Cd3TeSe2 (P3m1)
functional: r2SCAN+rVV10
ρ: 5.67 g/cc
energy relative to the most stable decomposition products: 17 meV per atom
E_coh per atom: 2.62 eV/atom

1T-molybdenum(IV) sulfide (P-3m1)
functional: r2SCAN+rVV10
ρ: 4.96 g/cc
energy relative to the most stable decomposition products: 293 meV per atom
E_coh per atom: 4.75 eV/atom
Fermi-level density of states: 0.36 per eV per atom
observed: MoS2 (molybdenite, P63/mmc): density 5.05 g/cm³; MoS2 (molybdenite-2H, P63/mmc): cohesive energy 1488.1 kJ/mol (298 K, enthalpy of atomisation from thermochemical data)

Ti2WC3 (P6_3/mmc)
functional: r2SCAN meta-GGA
ρ: 8.64 g/cc
energy relative to the most stable decomposition products: -3 meV per atom
E_coh per atom: 7.44 eV/atom
Fermi-level density of states: 0.04 per eV per atom

Ta2W4PdAu (Pmma)
functional: r2SCAN meta-GGA
ρ: 17.76 g/cc
energy relative to the most stable decomposition products: 52 meV per atom
E_coh per atom: 7.04 eV/atom
Fermi-level density of states: 0.42 per eV per atom

V6WO14 (P42/mnm)
functional: r2SCAN meta-GGA
ρ: 5.60 g/cc
E_coh per atom: 6.22 eV/atom
Fermi-level density of states: 0.21 per eV per atom

Ru2TaIn (Fm-3m)
functional: r2SCAN+rVV10
ρ: 13.15 g/cc
energy relative to the most stable decomposition products: -95 meV per atom
E_coh per atom: 6.49 eV/atom

SnNb2AsO7F (Pc)
functional: r2SCAN+rVV10
ρ: 5.19 g/cc
energy relative to the most stable decomposition products: 53 meV per atom
E_coh per atom: 5.83 eV/atom

Ba15Sr8EuAs16 (P1)
functional: r2SCANh
ρ: 4.15 g/cc
energy relative to the most stable decomposition products: 49 meV per atom